First-principles data

Compound; Case; Theory; Remark; Result
HI(ads) → H(ads) + I(ads) over Ru(0001) at 9.8 nm⁻² CO precoverage; lateral cell area: 1.02 nm²; harmonic transition-state theory on r²SCAN+rVV10//rev-vdW-DF2; "the same calculation in rev-vdW-DF2 missed its lab check on clean surfaces' barriers; any barrier to entering the layer is left out; the saddle is mainly another motion than the bond's breaking"; log10(reaction probability per collision from the gas) at 300 °C, site blocking by the layer ignored 0.0
the reaction BH3* → BH2* + H* on Mo(321) precovered with 6.3 I per nm²; 1.11 nm² cell; harmonic transition-state theory on r²SCAN+rVV10//rev-vdW-DF2; "the same calculation in rev-vdW-DF2 missed its lab check on clean surfaces' barriers; any barrier to entering the layer is left out"; log10(reaction probability per collision from the gas) at 300 °C, site blocking by the layer ignored 0.0
reaction Cu(dmap)2* → Cu(dmap)* + dmap* on Al-terminated θ-CuAl2(001) precovered with 2.7 CH3CH(CH2)CH3 per nm²; 1.83 nm² cell, dmap: 1-dimethylamino-2-propoxide; harmonic transition-state theory on r²SCAN+rVV10//rev-vdW-DF2; "the same calculation in rev-vdW-DF2 missed its lab check on clean surfaces' barriers; the surface itself rearranges; the layer rearranges into a higher form than its reference, and a lower one may exist; the search may have missed a lower arrangement of the layer; any barrier to entering the layer is left out; may be too fast, as any rise to the separated fragments isn't counted"; log10(reaction probability per collision from the gas) at 300 °C, site blocking by the layer ignored 0.0
Si3H8(ads) → SiH3SiH2SiH2(ads) + H(ads) on NiSi2(111) (Si termination, Si precoverage 15.6 nm⁻²); lateral cell area: 1.15 nm²; harmonic transition-state theory on RPBE//rev-vdW-DF2; -; log10 of the reactive sticking coefficient at 300 °C -14.9
the reaction Al(CH3)3* → Al(CH3)2* + CH3* on Al-terminated γ-TiAl(110) precovered with 17.5 F per nm²; 1.37 nm² cell; harmonic transition-state theory on rev-vdW-DF2; "this method missed its lab check on clean surfaces' barriers; the layer has a lower arrangement that the search missed; the barrier may be too high, as the path starts above the reactants' lowest state; the surface itself rearranges; the search may have missed a lower arrangement of the layer; may include a further rebuilding of the surface; any barrier to entering the layer is left out"; log10(reaction probability per collision from the gas) at 300 °C, site blocking by the layer ignored -4.3
reaction MoH2Cp2* → MoHCp2* + H* on Si-terminated tetragonal MoSi2(112) precovered with 3.0 (Cp) per nm²; lateral cell area: 1.65 nm²; harmonic transition-state theory on optB88-vdW//rev-vdW-DF2; "the same calculation in rev-vdW-DF2 missed its lab check on clean surfaces' barriers; the search may have missed a lower arrangement of the layer; any barrier to entering the layer is left out; may be too fast, as any rise to the separated fragments isn't counted"; log10(reaction probability per collision from the gas) at 300 °C, site blocking by the layer ignored -1.4
reaction Ir(cod)(Cp)* → Ir(Cp)* + cod* on Ir(211) precovered with 7.7 CO per nm²; 1.82 nm² cell, cod: 1,5-cyclooctadiene; harmonic transition-state theory on RPBE//rev-vdW-DF2; "the barrier may be too high, as the path starts above the reactants' lowest state; no saddle was found on the path; may be too fast, as any rise to the separated fragments isn't counted"; log10(reaction probability per collision from the gas) at 300 °C, site blocking by the layer ignored -79.5
reaction N2H4* → 2 NH2* on Rh(211) precovered with 1.7 hfac per nm²; 1.78 nm² cell, hfac: hexafluoroacetylacetonate; harmonic transition-state theory on optB88-vdW//rev-vdW-DF2; "the same calculation in rev-vdW-DF2 missed its lab check on clean surfaces' barriers; the layer has a lower arrangement that the search missed; the search may have missed a lower arrangement of the layer; any barrier to entering the layer is left out"; log10(reaction probability per collision from the gas) at 300 °C, site blocking by the layer ignored 0.0
SiH3N(CH3)2* → SiH2N(CH3)2* + H* on Br-precovered, Si-terminated Mo3Si(110) (7.4 Br/nm²); lateral cell area: 1.35 nm²; harmonic transition-state theory on RPBE//rev-vdW-DF2; "getting through the layer probably has a higher barrier; may be too fast, as any rise to the separated fragments isn't counted"; log10(reaction probability per collision from the gas) at 300 °C, site blocking by the layer ignored -28.7
reaction Ti(C6H6)2* → Ti(C6H6)* + C6H6* on Si-terminated C54-TiSi2(111) precovered with 1.7 C6H6 per nm²; lateral cell area: 1.82 nm²; harmonic transition-state theory on optB88-vdW//rev-vdW-DF2; "the same calculation in rev-vdW-DF2 missed its lab check on clean surfaces' barriers; the path may rise further; any barrier to entering the layer is left out; only an estimate, as no saddle converged; may be too fast, as any rise to the separated fragments isn't counted"; log10(reaction probability per collision from the gas) at 300 °C, site blocking by the layer ignored 0.0
reaction Ni(CH2CHCH2)(Cp)* → Ni(CH2CHCH)(Cp)* + H* on Ni-terminated δ-Ni2Si(100) (axes b < a < c) precovered with 1.9 CH2CHCH2 per nm²; lateral cell area: 1.05 nm²; harmonic transition-state theory on optB88-vdW//rev-vdW-DF2; "the same calculation in rev-vdW-DF2 missed its lab check on clean surfaces' barriers; the layer rearranges into a higher form than its reference, and a lower one may exist; may be too fast, as any rise to the separated fragments isn't counted"; log10(reaction probability per collision from the gas) at 300 °C, site blocking by the layer ignored 0.0
the reaction Ni(dmap)2* → Ni(CH3N(CH3)CH2C(CH3)O)(dmap)* + H* on Ni/Si-terminated NiSi(111) precovered with 3.9 I per nm²; 1.54 nm² cell, dmap: 1-dimethylamino-2-propoxide; harmonic transition-state theory on optB88-vdW//rev-vdW-DF2; "the same calculation in rev-vdW-DF2 missed its lab check on clean surfaces' barriers; the saddle has no imaginary mode on a rigid slab; any barrier to entering the layer is left out; may be too fast, as any rise to the separated fragments isn't counted"; log10(reaction probability per collision from the gas) at 300 °C, site blocking by the layer ignored 0.0
Si2H6* → 2 SiH3* over Si-terminated tetragonal WSi2(112) bearing 8.0 Cl atoms/nm²; lateral cell area: 1.24 nm²; harmonic transition-state theory on RPBE//rev-vdW-DF2; "the layer has a lower arrangement that the search missed; the surface itself rearranges; may include a further rebuilding of the surface; no saddle, and the path may rise further"; log10(reaction probability per collision from the gas) at 300 °C, site blocking by the layer ignored -27.8
Cl elimination from adsorbed RhCl(CO)2 to adsorbed Rh(CO)2 on Si-terminated RhSi(011) (MnP-type, lattice axes b < a < c) carrying 12.6 H/nm²; lateral cell area: 1.58 nm²; harmonic transition-state theory on rev-vdW-DF2; "this method missed its lab check on clean surfaces' barriers; the layer rearranges into a higher form than its reference, and a lower one may exist; may be too fast, as any rise to the separated fragments isn't counted"; log10(reaction probability per collision from the gas) at 300 °C, site blocking by the layer ignored 0.0
the reaction Al(EtCp)(CH3)2* → Al(EtCp)(CH3)* + CH3* on Al-terminated NiAl(100); -; harmonic transition-state theory on r²SCAN+rVV10//rev-vdW-DF2; the same calculation in rev-vdW-DF2 missed its lab check on barriers; log10 of the reactive sticking coefficient at 300 °C 0.0